Computed values

Q: What does rev-vdW-DF2//r2SCAN+rVV10 give for MoCl5 adsorbed on a full inhibitor layer of 1-hexene (bound by BuCHCH2 → BuCHCH2*; 3.3 per nm²), less one molecule per cell, on clean (110) facet of Mo (1.54 nm² cell) (remark: not checked against measurements; the inhibitors move aside, over an unknown barrier)?
A: The molecular adsorption energy, E(surface + molecule) − E(surface) − E(molecule) is -5.98 eV.

Task: estimate the rev-vdW-DF2//r2SCAN+rVV10 result for bis(cyclopentadienyl)ruthenium adsorbed on amorphous HfO$_{2}$ with a surface F density of 6.7 nm⁻² (1.19 nm² cell) (remark: not checked against measurements; one patch of a glass that a learned potential made; the slab has a lower form).
Answer: molecular adsorption energy, E(surface + molecule) − E(surface) − E(molecule) -0.86 eV

Q: What does rev-vdW-DF2//r2SCAN+rVV10 give for H2 adsorbed on amorphous Si3N4 with 4.3 NH2 and 4.3 NH per nm², carrying the product of N-H* + MoCp2H2 → N-MoH2(C5H5)* + CpH (1.16 nm² cell) (remark: not checked against measurements; includes a rearrangement of the surface; one patch of a glass that a learned potential made; the slab has a lower form)?
A: The molecular adsorption energy, E(surface + molecule) − E(surface) − E(molecule) is -0.19 eV.

Task: estimate the HSE06-D3(BJ)//r2SCAN+rVV10 result for RuO4 adsorbed on α-cristobalite SiO$_{2}$(101) surface with 4.9 Cl atoms per nm² (1.63 nm² cell) (remark: not checked against measurements).
Answer: molecular adsorption energy, E(surface + molecule) − E(surface) − E(molecule) -0.43 eV

Task: estimate the r2SCAN+rVV10 result for tetrakis(dimethylamido)hafnium adsorbed on a full inhibitor layer of aniline (bound by aniline → C6H6N* + ½ H2; 3.3 per nm²) on bare Ru(10-10) (0.92 nm² cell) (remark: not checked against measurements; crowded by its periodic images; r2SCAN+rVV10's magnetism here may be an artefact).
Answer: molecular adsorption energy, E(surface + molecule) − E(surface) − E(molecule) -1.01 eV

Q: What does optB88-vdW//r2SCAN+rVV10 give for AlCl3 adsorbed on a full inhibitor layer of aniline (bound by aniline → C6H6N* + ½ H2; 5.4 per nm²) on clean (111) facet of Cu (1.48 nm² cell) (remark: not checked against measurements)?
A: The molecular adsorption energy, E(surface + molecule) − E(surface) − E(molecule) is -0.78 eV.

Q: What does rev-vdW-DF2//r2SCAN+rVV10 give for MoCl5 adsorbed on a full inhibitor layer of imidazole (bound by imidazole → C3H3N2* + ½ H2; 6.1 per nm²) on clean (110) facet of W (1.48 nm² cell) (remark: not checked against measurements; the adsorbed precursor is ionized, so this holds only at about one per cell)?
A: The molecular adsorption energy, E(surface + molecule) − E(surface) − E(molecule) is -2.84 eV.

Task: estimate the RPBE//r2SCAN+rVV10 result for trihydrido(trimethylamine)aluminium adsorbed on TiN(100) (clean surface) (1.16 nm² cell) (remark: not checked against measurements; its electronic state is in doubt).
Answer: molecular adsorption energy, E(surface + molecule) − E(surface) − E(molecule) -0.87 eV